First-principles data

RPBE//rev-vdW-DF2 run on elementary step Si3H8* + I* → SiH3SiH2SiH2* + HI* on TiSi(210) with Si termination (b < c < a setting) (remark: not checked against measurements; an adsorbate has partly split) finished: ΔE_rxn (species adsorbed separately) = 0.71 eV